| formula | space group | functional | result |
|---|---|---|---|
| Rb2NbNiS4 | Fddd | r2SCAN+rVV10 | hole effective mass along [100] 10 m₀ |
| SrCa3Ti4O12 | Pm | r²SCAN | effective hole mass 4° away from the [101] direction 2.1 m₀; b-axis hole mass mh,b 2.7 m₀; effective hole mass 4° away from the [10−1] direction 18 m₀ |
| tetragonal TaK2O3F | I4mm | r²SCAN | hole effective mass in the ab plane 1.1 m₀ |
| triclinic Sm2Si2O7 | P-1 | r²SCAN | m* of holes at 23° from the a-axis 9.8 m₀; hole effective mass at 20° from the normal to the ac plane 15 m₀; effective hole mass 13° away from the [10−1] direction 20 m₀ |
| monoclinic ordered Rb0.5Li0.5VO3 | C2/c | r²SCAN | m* of holes at 18° from the a-axis 7.2 m₀; b-axis hole mass mh,b 11 m₀; effective mass of holes at 18° to the ab-plane normal 11 m₀ |
| monoclinic RuLaCa2O6 | Pc | r²SCAN | hole mass 3° off the c-axis 14 m₀; b-axis hole mass mh,b 14 m₀; hole effective mass at 3° from the a* axis 25 m₀ |
| monoclinic FeMgLa2O6 | C2/m | r2SCAN+U | effective hole mass 20° away from the [101] direction 3.7 m₀; b-axis hole mass mh,b 8.9 m₀; effective hole mass 15° away from the [10−1] direction 11 m₀ |
| La2SeS2 | Immm | r2SCAN+rVV10 | b-axis hole mass mh,b 0.33 m₀; hole effective mass along [100] 2.8 m₀; c-axis hole mass mh,c 3.7 m₀ |
| orthorhombic SnCa2O4 | Pbam | r²SCAN | b-axis hole mass mh,b 2.2 m₀; hole effective mass along [100] 3.4 m₀; c-axis hole mass mh,c 4.2 m₀ |
| triclinic N2H6B2F8 | P-1 | r2SCAN+rVV10 | effective hole mass 7° away from the [011] direction 6.9 m₀; effective hole mass 25° away from the [1−11] direction 28 m₀ |
| KMgAs | P4/nmm | r2SCAN+rVV10 | hole effective mass in the ab plane 0.55 m₀; c-axis hole mass mh,c 15 m₀ |
| monoclinic CoAgF4 | C2/m | r2SCAN+U | b-axis hole mass mh,b 1.7 m₀; hole effective mass along [100] 23 m₀ |
| orthorhombic Pb2IF3 | Cmcm | r²SCAN | hole effective mass along [100] 0.51 m₀; c-axis hole mass mh,c 3.7 m₀; b-axis hole mass mh,b 42 m₀ |
| AcScMoO6 | P312 | r²SCAN | hole effective mass in the ab plane 1.2 m₀; c-axis hole mass mh,c 1.4 m₀ |
| monoclinic Pu2Br2F3 | C2/m | r²SCAN | hole effective mass along [100] 6.7 m₀; b-axis hole mass mh,b 44 m₀ |
| hexagonal CoRaO3 | P6_3/mmc | r2SCAN+U | hole effective mass in the ab plane 1.9 m₀; c-axis hole mass mh,c 3.5 m₀ |
| triclinic RuTl3Br7 | P1 | r2SCAN+rVV10 | effective mass of holes in the [110] direction 1.5 m₀; effective hole mass 10° away from the [1−10] direction 2.9 m₀ |
| RbLiMgBr4 | P21/m | r2SCAN+rVV10 | b-axis hole mass mh,b 0.60 m₀; m* of holes at 2° from the a-axis 7.4 m₀; effective mass of holes at 2° to the ab-plane normal 43 m₀ |
| triclinic ordered Hf0.5Ti0.5O2 | P1 | r²SCAN | hole effective mass at 30° from the b axis 3.2 m₀; m* of holes at 30° from the a-axis 3.5 m₀; effective mass of holes at 3° to the ab-plane normal 16 m₀ |
| triclinic C15H19AgBrN3O | P-1 | r2SCAN+rVV10 | effective hole mass mh along the reciprocal axis a* 2.9 m₀; b-axis hole mass mh,b 28 m₀ |
| orthorhombic MgCaBaTe3 | Cmcm | r2SCAN+rVV10 | c-axis hole mass mh,c 0.31 m₀; hole effective mass along [100] 1.3 m₀; b-axis hole mass mh,b 2.8 m₀ |
| SrLaMnRuO6 | Pc | r2SCAN+U | m* of holes at 17° from the a-axis 0.71 m₀; hole mass mh (⊥ to that direction) 1.1 m₀ |
| rhombohedral Al2SrAs2 | R-3m | r2SCAN+rVV10 | hole effective mass in the ab plane 0.50 m₀; c-axis hole mass mh,c 0.091 m₀ |
| triclinic MoIn2CsF8 | P-1 | r2SCAN+U | effective hole mass 14° away from the [1−10] direction 30 m₀ |